We ran ωB97X-D3(BJ) on the product complex of the vapor-phase ligand redistribution BH2CH3 + SiH4 → BH3 + SiH3CH3 (spin multiplicity 1) and found that its B-C distance (bond that the reaction breaks) is 3.17 Å, its B-C Mayer bond order (bond that the reaction breaks) is 0.00, its Si-H distance (bond that the reaction breaks) is 1.98 Å, its Si-H Mayer bond order (bond that the reaction breaks) is 0.24, its B-H distance (bond that the reaction forms) is 1.22 Å and its B-H Mayer bond order (bond that the reaction forms) is 0.70.

We ran rev-vdW-DF2 on the solid-to-gas transition 2 HgI2 → Hg2I4 (layer structure, SG P42/nmc, 2 f.u./primitive cell) (remark: this method missed its lab check on differences between like compounds; probably too high, as the crystal has no thermal expansion or disorder; the volume may be wrong, to judge by measurements) and found that its sublimation entropy at 298 K and 1 bar is 215 J/(mol K).

When Cu substituting for Ti at the Σ5 (210)[001] symmetric tilt boundary in rocksalt TiN (solute coverage of one atom per 0.80 nm²) is calculated with r²SCAN (remark: not checked against measurements; the solute relaxes over 1 Å off that site), the segregation energy from a substitutional site in bulk TiN (negative if bound) (most stable site) is -0.89 eV.

When one impact of a neutral 25 eV Ne atom on reconstructed, unterminated β-Si3N4(0001) slab (normal impact, in-plane distance from the aim point 1.78 Å for N (depth 0.8 Å) and 0.46 Å for Si (depth 1.9 Å), sample at 0 K, depths referenced to the topmost host atom, negative outward) is calculated with r2SCAN molecular dynamics (remark: one trajectory, not a mean), the kinetic energy of the projectile (at 30.4 fs) is 5.20 eV, the kinetic energy of the projectile (at 39.2 fs) is 5.57 eV, the kinetic energy of the projectile (at 48 fs) is 4.72 eV, the kinetic energy of the projectile (at 57.5 fs) is 5.14 eV, the kinetic energy of the projectile (at 66.6 fs) is 5.50 eV and the kinetic energy of the projectile (at 75.5 fs) is 5.63 eV.

We ran r2SCAN ΔSCF on HSE06 geometries on an N atom (bonded to 1 H at 1.01 Å and 2 Si at 1.70 to 1.74 Å; 5.1 Å from the defect's centre; 2.9 Å into the amorphous Si3N4 from the other interface) at an N vacancy (charge -3; 5.8 Å into the amorphous Si3N4 from the interface) in a stack of SiO2/Si3N4 (remark: atoms' shifts narrowly missed their lab check; one small model of the interface; atoms move off their sites; a lower structure may be missing) and found that its core-level N 1s binding-energy shift (relative to the mean line inside the amorphous Si3N4 without the defect) is -0.26 eV.

When H interstitial in the interfacial region of HfO2 on Ga-terminated (001) GaAs (0.7 Å into the amorphous HfO2 from interface 2, the lower cation-terminated (001) face of GaAs against HfO2, bonded to 1 O at charge +1, bonded to 1 O at charge -1) is calculated with HSE (remark: one site in one model), the net spin moment (charge state +1) is 0.00 μB, the length of the H atom's shortest bond, to O (charge state +1) is 0.972 Å and the intrinsic atomic orbital (IAO) charge of the H atom (charge state +1) is 0.39 e.

We ran HSE on In on Al's site near the interface of Al2O3 on As-terminated In0.5Ga0.5As(001) (0.4 Å into the amorphous Al2O3 from interface 1, the upper As-terminated (001) face of In0.5Ga0.5As against Al2O3, at a site bonded to 4 O, Fermi level at the VBM of In0.5Ga0.5As, against tetragonal In and fcc Al) (remark: one site in one model; includes a wider rearrangement of the stack; a hybrid's energy for a metal is a doubtful reference; not checked against measurements) and found that its formation energy (charge 0) is 3.58 eV.

When hafnium diffusion via vacancies in NTi2 (space group P4_2/mnm) (Ti-site substitutional–vacancy pair, vacancy also on the Ti site) is calculated with RPBE on r2SCAN geometries (remark: not checked against measurements; activation energies built on it missed their lab check), the migration barrier (along [001]) is 2.28 eV, the upper bound on the migration barrier (in all three dimensions) is 2.31 eV and the top of the highest hop in which the guest moves (above the lowest guest-vacancy pair) is 2.23 eV.

We ran PBE0-D3(BJ) on r2SCAN+rVV10 geometries on the reaction Ta-O + CH3OH → Ta-OCH3 + H-O of one molecule with one Ta-O bond in amorphous Ta2O5 (at one 2.11 Å bond picked as typical, with the attacked Ta bonded to 6 O, and the leaving O to 3 Ta at angles of 104° and 127° to the bond) (remark: barely checked against measurements; a learned potential made the glass; other bonds change too; probably about 0.2 eV too low, to judge by coupled cluster on molecules; the search is unsure in glasses with a metal; the attacked bond doesn't fully break) and found that its activation barrier (from the molecule's lowest state beside the bond) is 0.76 eV.

When N/AlN(0001) (top Al atoms 3/4 OH, 1/4 H2O) (adsorbate density 1.00 nm^-2) is calculated with r2SCAN+rVV10 (remark: the slab has an unscreened polarization field; the surface is metastable, as it has a lower form; at best metastable, as a reacted form is lower in r2SCAN+rVV10), the shortest nonbonded distance from adsorbate N to surface H is 2.51 Å.

When N2H4 adsorbed on hydroxylated monoclinic HfO2(001) with 7.6 × 10¹⁴ bridging OH per cm² (not dissociated, surface concentration 0.95E14 cm-2) is calculated with HSE06-D3//r2SCAN+rVV10 (remark: not checked against measurements), the adsorption energy (negative if bound) is -1.36 eV.

We ran PBEsol on HSE06 geometries on N on O's site next to Ti on In's site in bixbyite In2O3 (space group Ia-3) (charge +3, spin 1/2, on the In site with 6 O at a mean 2.19 Å, about C1 symmetry, nucleus: Ti with 5 O at 1.94 to 2.00 Å and 1 N at 1.97 Å, part of the defect, 1.97 Å from the atom with the most spin) (remark: transition-metal guests' couplings missed their lab check) and found that its isotropic ⁴⁷Ti hyperfine coupling a is 3.24 MHz and its axial ⁴⁷Ti hyperfine coupling b (A∥ = a + 2b) is 0.37 MHz.

We ran LAK on r2SCAN geometries on an O atom (bonded to 3 In and 1 Zn; 3.93 Å from the defect) at an O vacancy holding one H (charge +1; as H on metal; the missing O was bonded to 4 In; nearest metals In at 2.0 Å, In at 2.4 Å, In at 2.4 Å, In at 2.9 Å and In at 3.4 Å) in a-InZnO (In:Zn = 5:1) (remark: such values missed their lab check; a learned potential made the glass) and found that its quadrupole coupling C_Q of ¹⁷O is -1.55 MHz.

We ran PBE0-D3(BJ)//ωB97X-D3(BJ) on the protonolysis reaction WHCl4(g) + H2(g) → WH2Cl3(g) + HCl(g) (remark: the same calculation in ωB97M-V missed its lab check on transition metals' reaction enthalpies; a structure keeps a stray imaginary mode; strong spin-orbit coupling is left out) and found that its reaction enthalpy at 298 K is 64.9 kJ/mol.

When the RuO2/o-Hf0.5Zr0.5O2/RuO2 stack in short circuit ((001)-oriented Pca2_1 film, O-terminated (100) electrodes) (8 cation planes thick, ordered alloy, rutile RuO2 strained to fit the film, abrupt single-domain model, polarization counted from cubic fluorite, with 1/2 O removed and 1/2 N added for each outermost cation at its top interface, polarized toward the top interface) is calculated with RPBE on r2SCAN+rVV10 geometries (remark: not checked against measurements; an electrode reconstructed; the film became distorted at an interface; sensitive to spin in the reference capacitor; the reference film became distorted at an interface), the shift of the top interface's electron barrier from the stoichiometric interface's is -0.16 eV.

When chromium replacing indium in cubic InP (space group F-43m) (charge-state-specific ground-state geometry) is calculated with r²SCAN, the isotropic principal value of the elastic dipole (positive if it expands the crystal) (charge +1, Fermi level at the valence band top) is -5.6 eV.

We ran optB88-vdW//rev-vdW-DF2 on the reaction MoO2Cl2* → MoO2Cl* + Cl* on Mo(110) precovered with 10.7 O per nm² (1.12 nm² cell) (remark: the same calculation in rev-vdW-DF2 missed its lab check on clean surfaces' barriers; the layer rearranges into a higher form than its reference, and a lower one may exist; an adsorbed state may be short-lived; it may split as it lands; the layer has a lower arrangement that the search missed; the saddle has no imaginary mode on a rigid slab; DFT didn't follow the whole path) and found that its activation barrier from the adsorbed reactant is 0.10 eV.

When an isolated W adatom on Cu(100) with 25% Pd in the top layer is calculated with r2SCAN+rVV10 (remark: functionals disagree on its spin; the added element's arrangement is assumed), the distance to the nearest Cu atom (at its lowest site) is 2.48 Å, the height above the clean surface's outermost atom (at its lowest site) is 1.62 Å, the Bader charge (at its lowest site) is 0.40 e and the magnitude of its Hirshfeld spin moment (at its lowest site) is 2.97 μB.

We ran TASK on substitutional Zn on an Al site near the amorphous Al2O3/amorphous InGaZnO4 interface (a-Al2O3 side, 0.4 Å from interface 2, site with 4 O nearest neighbors) (remark: one site in one model; involves a charge at which the stack's own anions bond to each other; not converged with the cell's size; the same calculation in HSE06 missed its lab check) and found that its effective correlation energy U (charge 0) is 0.46 eV.

When rhenium diffusion via vacancies in Si2W (space group I4/mmm) (W-substitutional, in a pair with V_W, rich limits at Δμ_i = 0 or zero vacancy formation energy, whichever is reached first, without other compounds) is calculated with optB86b-vdW on r2SCAN geometries (remark: the same calculation in r2SCAN missed its lab check; may not be converged with the cell's size; a structure wasn't relaxed in its final electronic state; an upper bound; diffusion in real samples may be far faster), the activation energy of diffusion with equilibrium vacancies (W-rich) is 9.40 eV and the activation energy of diffusion with equilibrium vacancies (Si-rich) is 8.48 eV.

When the reaction cyclo[CH(SiCl2)CHCHCHCH]* → (Cp)* + SiCl2* on Si/Ti-terminated C54-TiSi2(131) (axes a < b < c) is calculated with optB88-vdW//rev-vdW-DF2 (remark: the same calculation in rev-vdW-DF2 missed its lab check), the activation barrier from the adsorbed reactant is 0.75 eV.

We ran RPBE on rescaled r2SCAN geometries on a free-standing 0.47 nm diameter [10-10] nanowire of Ni2Al3 (space group P-3m1) (9 atoms per repeat, as Al5Ni4, 300 K, current along the wire) (remark: not checked against measurements; partly reconstructed from the ideal cut; functionals differ widely on its moments; its moments gain little, and may vanish with more k-points) and found that its ballistic conductance (Fermi level shifted by -0.2 eV) is 1.99 G₀, its ballistic conductance (Fermi level shifted by -0.1 eV) is 2.36 G₀, its ballistic conductance (Fermi level shifted by +0.1 eV) is 2.30 G₀ and its ballistic conductance (Fermi level shifted by +0.2 eV) is 2.34 G₀.

We ran HSE06 on r2SCAN geometries on an O atom (neighbours In at 2.08 Å (which has 4 O), In at 2.09 Å (5 O), In at 2.10 Å (6 O); 3.45 Å from the defect) at an O vacancy holding one H (charge 0; as H on metal; the missing O was bonded to 2 In and 2 Zn; nearest metals Zn at 2.0 Å, In at 2.1 Å, In at 2.1 Å, Zn at 3.2 Å and Zn at 3.5 Å) in amorphous 5:1:3 indium-gallium-zinc oxide (remark: not checked against measurements; a learned potential made the glass; it may ionize in a larger cell; this form is never the stable one in HSE06) and found that its isotropic ¹⁷O hyperfine coupling is -49.8 MHz, its principal ¹⁷O hyperfine value (smallest in size) is -41.1 MHz, its principal ¹⁷O hyperfine value (middle in size) is -41.3 MHz and its principal ¹⁷O hyperfine value (largest in size) is -67.1 MHz.

We ran r²SCAN on silver replacing zinc in zincblende SZn (space group F-43m) (charge -1, atom: S with 3 Zn at 2.28 Å and 1 Ag at 2.49 Å, 2.5 Å from the defect) and found that its Bader charge of S (ground state) is -0.91 e and its change in the Bader charge of S (from the perfect crystal) is 0.03 e.

When the sodium interstitial neighboring tin replacing silicon in alpha-quartz O2Si (space group P3_221) (charge-state-specific ground-state geometry) is calculated with HSE (remark: not checked against measurements), the lowest principal value of the elastic dipole (positive if it expands the crystal) (charge +1, Fermi level at the valence band top) is 0.2 eV, the middle principal value of the elastic dipole (positive if it expands the crystal) (charge +1, Fermi level at the valence band top) is 4.4 eV and the highest principal value of the elastic dipole (positive if it expands the crystal) (charge +1, Fermi level at the valence band top) is 10.4 eV.

We ran harmonic transition-state theory on RPBE//rev-vdW-DF2 on AlH3F* → AlH2F* + H* on Al/Ru-terminated RuAl(110) (remark: the barrier may be too low, as DFT didn't follow the whole path) and found that its log10 of the forward rate constant in s⁻¹ (200 °C) is 12.7, its log10 of the forward rate constant in s⁻¹ (300 °C) is 12.8, its log10 of the forward rate constant in s⁻¹ (400 °C) is 12.9 and its log10 of the backward rate constant in s⁻¹ (300 °C, per site at unit coverages) is 2.6.

When a Ga atom (bonded to 5 O at 1.90 to 1.96 Å) (the higher in coupling of 2 such) in a-GaZnO (Ga:Zn = 5:1) (quenched structure 4, no defects) is calculated with LAK on r2SCAN geometries (remark: such values missed their lab check; a learned potential made the glass), the quadrupole coupling C_Q of ⁷¹Ga is 19.4 MHz.

We ran r²SCAN on an O atom (neighbours Ga at 1.84 Å (which has 4 O), Ga at 1.87 Å (4 O), Zn at 1.99 Å (3 O); 3.4 Å from the defect) at an O vacancy (charge +1; the missing O was bonded to 2 Ga and 2 Zn; nearest metals Zn at 1.8 Å, Zn at 1.8 Å, Ga at 2.1 Å, Ga at 2.4 Å and Ga at 3.5 Å) in amorphous Ga-Zn oxide (Ga:Zn = 2:1) (remark: not checked against measurements; a learned potential made the glass; this form is never the stable one in HSE06) and found that its isotropic ¹⁷O hyperfine coupling is -47.8 MHz, its principal ¹⁷O hyperfine value (smallest in size) is -40.3 MHz, its principal ¹⁷O hyperfine value (middle in size) is -40.6 MHz and its principal ¹⁷O hyperfine value (largest in size) is -62.3 MHz.

When the breaking of the Si-O bond in a cluster model of SiO2, Si(OH)3-OSiH3, on reaction with HF2⁻ in the aqueous phase (extra explicit waters: 6, etchant: 1 M, mechanism: associative) is calculated with PBE0-D3(BJ)/SMD//B3LYP-D4 (remark: this method missed its lab check), the Gibbs energy of the reactant complex relative to the separated reactants (25 °C) is 1.0 kJ/mol, the Gibbs energy of the first transition state relative to the separated reactants (Si-F forms, 25 °C) is 54.6 kJ/mol, the Gibbs energy of the intermediate relative to the separated reactants (adduct, 25 °C) is 31.8 kJ/mol, the Gibbs energy of the second transition state relative to the separated reactants (Si-O breaks and H transfer, 25 °C) is 51.7 kJ/mol and the Gibbs energy of the product complex relative to the separated reactants (25 °C) is 8.1 kJ/mol.

We ran LAK on r2SCAN geometries on an O atom (bonded to 3 Ga; 3.62 Å from the defect) at interstitial H (charge +1; as a hydroxyl; nearest metals Ga at 2.3 Å, Ga at 2.4 Å, Ga at 2.7 Å, Ga at 3.0 Å and Ga at 3.0 Å) in amorphous 1:4:1 indium-gallium-zinc oxide (remark: such values missed their lab check; a learned potential made the glass) and found that its quadrupole coupling C_Q of ¹⁷O is 4.47 MHz.

We ran ωB97M-V/SMD//B3LYP-D4 on the aqueous cleavage of the Ge-Si bond of Ge(SiH3)(OH)2-SiH3 (a cluster model of SiGe) by HF (no further explicit waters, etchant at 1 mol/L, direct path with no adduct) (remark: this method missed its lab check; the change with temperature is unreliable; ωB97M-V's barriers for Ge and SiGe are far above those from measured etch rates) and found that its Gibbs energy barrier at 80 °C (largest rise from the reactants or any minimum reached first) is 182.0 kJ/mol and its log10 of the Eyring rate per bond in s⁻¹ (80 °C, 1 mol/L of etchant) is -14.0.

We ran HSE on magnesium replacing gallium neighboring germanium replacing gallium in wurtzite GaN (charge-state-specific ground-state geometry) (remark: not checked against measurements) and found that its change in formation energy at a hydrostatic volume change of -1.5% (charge 0) is 27 meV, its change in formation energy at a hydrostatic volume change of +1.5% (charge 0) is -28 meV, its change in formation energy at -2% biaxial strain in the (001) plane (charge 0) is 76 meV, its change in formation energy at +2% biaxial strain in the (001) plane (charge 0) is -95 meV, its change in formation energy at -1% strain under uniaxial stress along [100] in the most favourable orientation (charge 0) is 10 meV and its change in formation energy at +1% strain under uniaxial stress along [100] in the most favourable orientation (charge 0) is -22 meV.